Calculated properties

## CoI2 adsorbed on Co/Si-terminated CoSi(100)
RPBE//rev-vdW-DF2 results
remark: the same calculation in rev-vdW-DF2 missed its lab check
E_ads (negative if bound): -2.97 eV
formation energy w.r.t. Co(s) + HI(g) + H2(g): -2.48 eV

## the Si vacancy on Si/Zr-terminated CrB-type ZrSi(001), ideal cut
r2SCAN results
remark: not checked against measurements; may depend on the cell's size; uses lower magnetic states in which it wasn't relaxed; this ideal face wouldn't be stable in equilibrium
effective formation energy (stoichiometric bulk reference, 300 °C): 1.70 eV

## clean Si(100)-p(2×2) with buckled dimers, C atom (bonded to 2 H, C and Ga; C-C 1.53 Å, C-Ga 2.00 Å; one of 2 alike) of intact adsorbed GaEt3, at a coverage of 0.85/nm²
HSE06 ΔSCF on r2SCAN+rVV10 geometries results
remark: not checked against measurements; at best metastable, as a reacted form is lower
core-level C 1s binding-energy shift (relative to C bonded to 2 H, C and Ga in gaseous GaEt3): -1.50 eV

## Ir(111), with a quarter layer of O in fcc hollows (2×2), C atom (bonded to 3 H and O) of intact adsorbed SiMe3(OMe), coverage 0.98 per nm²
PBEsol ΔSCF on r2SCAN+rVV10 geometries results
remark: not checked against measurements; a bond of the surface opens
core-level C 1s binding-energy shift (relative to C bonded to 3 H and O in gaseous SiMe3(OMe), after adding the adsorbate-free surface's work function): -0.87 eV

## gas-phase oxidative addition Ru(chd)(CO)2 + CH4 → RuH(CH3)(chd)(CO)2, chd: 1,3-cyclohexadiene
ωB97X-D3(BJ) results
Ru Hirshfeld charge (first reactant): 0.30 e
bond distance d(C–H) (reactant 2, reacting bond): 1.10 Å
Mayer's bond order for the reacting carbon-hydrogen bond in the second-listed reactant: 1.00
Hirshfeld charge at the C center of the second reactant: -0.17 e

## amorphous phase of In-Ga-Zn-O with 4:1:1 cation stoichiometry, O atom (neighbours Ga at 1.84 Å (which has 3 O), Zn at 2.00 Å (4 O), Zn at 2.03 Å (4 O), Zn at 2.20 Å (4 O); 2.6 Å from the defect) at an O vacancy (charge +1; the missing O was bonded to 1 In, 1 Ga and 2 Zn; nearest metals Ga at 1.7 Å, Zn at 2.3 Å, In at 2.4 Å, Zn at 2.5 Å and Zn at 3.3 Å)
HSE06 on r2SCAN geometries results
remark: not checked against measurements; a learned potential made the glass; it may ionize in a larger cell; this form is never the stable one in HSE06
¹⁷O Fermi contact term: -50.3 MHz
principal value of A(¹⁷O) with the smallest magnitude: -40.8 MHz
intermediate-magnitude ¹⁷O A-tensor principal component: -41.1 MHz
¹⁷O hyperfine coupling Azz (largest-magnitude principal value): -69.2 MHz

## gas-phase dissociative ionization e⁻ + AlH(iBu) → AlH⁺ + iBu + 2 e⁻
ωB97M-V//ωB97X-D3(BJ) results
remark: not checked against measurements
thermodynamic threshold energy at 0 K: 9.86 eV

## gas-phase reaction IrCp(CO)(thf) → IrCp(CO) + THF, thf: tetrahydrofuran
a collision-limit estimate on PBE0-D3(BJ) results
remark: not checked against measurements; a ground state's spin is unsure
log10 of the upper-bound first-order rate constant (s⁻¹) in the high-pressure limit at 200 °C: 8.7
log10 of the upper-bound first-order rate constant (s⁻¹) in the high-pressure limit at 300 °C: 10.6
log10 of the upper-bound first-order rate constant (s⁻¹) in the high-pressure limit at 400 °C: 11.9

## aqueous half-reaction [Cu(C6H4O2)(H2O)2] + e⁻ ⇌ [Cu(C6H5O2)(OH)]⁻ + H2O, ligand, in any protonation state: catecholate
PBE0-D3(BJ)/SMD//B3LYP-D4 with 12 explicit outer waters results
remark: the method's mean absolute error on like measurements is 0.19 V; a ligand is largely a radical, so the oxidation state is only formal
standard reduction potential vs. SHE: -0.14 V

## Mo (110), bare, reaction MoCp2H2 → C10H11Mo* + H* (by C-H scission; MoCp2H2 = bis(cyclopentadienyl)dihydridomolybdenum) at a full inhibitor layer of acetylacetone (enol) (bound by Hacac → C5H7O2* + ½ H2; 3.3 per nm²), lateral cell area 1.54 nm², under 10 Pa of gas
transition-state theory on r2SCAN+rVV10 results
remark: not checked against measurements; a higher saddle may lie on the way; with estimated vibrations
Ea(from adsorbed state, 250 °C) in the Arrhenius rate law: 3.52 eV
log10 A (s⁻¹), reaction from the adsorbed state, 250 °C: 11.9
log k (base 10, k in s⁻¹) for the surface reaction from the adsorbed state at 250 °C: -22.1
log10 of the probability of reaction per gas-surface collision at 250 °C: -34.3

## gas-phase dissociation CH3CO⁻ → CMe + O⁻, parent molecule: acetyl radical
ωB97M-V//ωB97X-D3(BJ) results
remark: not checked against measurements
ΔE of dissociation at 0 K: 6.71 eV

## bare (110) face of InP, Cl atom (in Cl3Hf; bonded to Hf; Cl-Hf 2.34 Å; one of 2 alike) of the adsorbed product of the step HfCl4 → HfCl3* + Cl*, at a coverage of 0.68/nm²
r2SCAN ΔSCF on r2SCAN+rVV10 geometries results
remark: its lab check passed, but had no case like this; the product may have lower forms
Cl 2p3/2 XPS peak position on a binding-energy scale zeroed at the adsorbate-free surface's vacuum level and calibrated with one measured line: 204.85 eV

## amorphous SiCN:H dielectric whose H atomic fraction is 39% (represented by Si36N22C28H54), reaction Si-H + CH3OH → Si-OCH3 + H2 of one molecule with one Si-H bond, at one 1.49 Å bond picked as typical, with the attacked Si bonded to 2 H and 2 C, and the leaving H to 1 Si, in the product
r2SCAN+rVV10 results
remark: the glass is a bond-switching model
separation between the Si under attack and the incoming molecule's O: 1.66 Å

## gaseous TiCp, name: (cyclopentadienyl)titanium
B2GP-PLYP-D3(BJ)//ωB97X-D3(BJ) results
remark: not checked against measurements; a ground state's spin is unsure
vertical ionization potential: 5.58 eV
ionization energy (adiabatic): 5.52 eV
vertical electron affinity: 0.33 eV
EA (adiabatic): 0.44 eV
anion VDE: 0.45 eV

## reaction Si2H6* + Br* → SiH3SiH2* + HBr* on Si-terminated ZrSi2(021) (axes c < a < b)
harmonic transition-state theory on r2SCAN+rVV10//rev-vdW-DF2 results
remark: the same calculation in rev-vdW-DF2 missed its lab check on barriers; a pose with a barely broken bond is lower; probably too high; only an estimate, as no saddle converged
log10 of the forward rate coefficient in s⁻¹ per surface site at 200 °C, for unit coverages of the reactants: 3.2
log10 of the forward rate coefficient in s⁻¹ per surface site at 300 °C, for unit coverages of the reactants: 5.1
log10 of the forward rate coefficient in s⁻¹ per surface site at 400 °C, for unit coverages of the reactants: 6.4

## surface reaction SiH4* + Cl* → SiH3* + HCl* on the Si-terminated Mo3Si(110) surface
rev-vdW-DF2 results
remark: this method missed its lab check
ETS − EIS, with the reactants adsorbed separately as the initial state: 1.37 eV

## wurtzite AlN (space group P63mc), interstitial O, in the lowest form on its migration path
PBEsol results
remark: not checked against measurements
P_min (q = 0), lowest principal value of the elastic dipole tensor Pij (P > 0 for expansion): 6.8 eV
P2 (q = 0), elastic dipole tensor eigenvalue with P1 ≤ P2 ≤ P3 (positive for expansion): 11.3 eV
elastic dipole tensor, max. principal value (q = 0, > 0 for expansion): 15.8 eV

## α-Al2O3, P(Al) center, in the q = 0 charge state
r2SCAN results
remark: such values missed their lab check, which had only other elements
initial-state Al 2p core-level shift ΔEB with respect to the perfect crystal for the atom at 2.8 Å from the defect centre: -0.37 eV
mean initial-state Al 2p binding energy shift of 3 atoms at 2.9 Å from the defect centre, relative to the pristine crystal: 0.05 eV
mean initial-state Al 2p binding energy shift of 2 atoms at 3.2 Å from the defect centre, relative to the pristine crystal: 0.17 eV
mean initial-state Al 2p binding energy shift of 2 atoms at 3.7 Å from the defect centre, relative to the pristine crystal: -0.38 eV

## fluorinated anatase TiO2(101), with 5.2 terminal F and 5.2 bridging F per nm², surface O atom (bonded to 3 Ti; 2.0 Å below the surface's top heavy atom; one of 6 alike)
PBEsol ΔSCF on r2SCAN+rVV10 geometries results
remark: its lab check passed, but had no case like this
O 1s BE (vs. E_vac, one-point calibration to experiment): 537.43 eV
O 1s BE shift from the substrate signal: 0.17 eV

## the aqueous conversion of [CeCl2(H2O)7]⁺ (capped square antiprismatic, doublet) to [CeCl2(H2O)6]⁺ (square antiprismatic, doublet), balanced by liquid water
PBE0-D3(BJ)/SMD//B3LYP-D4 with no outer waters results
remark: not checked against measurements
ΔG⦵ at 25 °C: -1.6 kJ/mol

## a-Ta2O5 with a surface OH coverage of 4.7 per nm², reaction HfCp2Cl2 → HfC10H10Cl* + Cl* (HfCp2Cl2 = dichlorobis(cyclopentadienyl)hafnium), 1.27 nm² of surface per supercell
ωB97M-V//r2SCAN+rVV10 results
remark: not checked against measurements; one patch of a glass that a learned potential made; other bonds change too; the slab has a lower form
reaction energy before product desorption, relative to the separated reactants: -1.84 eV

## wurtzite GaN with Lu on 8.33% of the cation sites, (0001) film at -3% biaxial strain, one quasi-random Ga44Lu4N48 cell
LDA results
remark: not checked against measurements
longitudinal wave velocity along the c axis at constant electric displacement: 7.72 km s⁻¹

## thermal ALD of rhodium on Rh(211) with [RhCl(CO)2]2 as the precursor and O2 as the co-reactant, doses: 10 Pa for 2 s then 100 Pa for 10 s, with 5 s purges
a mean-field microkinetic model on optB88-vdW//rev-vdW-DF2 (worse than guessing on published processes) results
remark: this model missed its lab check; every site acts as a step edge in the model; the model has no sink for the precursor's carbon, so any that stays limits growth; saturation is unsure, as dense layers rebuild the surface; unlimited, CVD-like growth from an endless supply of gas, with solid RhO2 favoured
net Rh deposition per ALD cycle at 300 °C: 0.75 atoms/nm²

## amorphous SiO2 with 4.1 OH per nm², C atom (in a molecule with no bond to the surface; bonded to 2 H, O and C) of intact adsorbed EtOH, coverage 0.69 per nm²
HSE06 ΔSCF on r2SCAN+rVV10 geometries results
remark: its lab check passed, but had no case like this; one small patch, and a learned potential made the glass; the surface is metastable, as it has a lower form
C 1s XPS peak position on a binding-energy scale zeroed at the adsorbate-free surface's vacuum level and calibrated with one measured line: 292.18 eV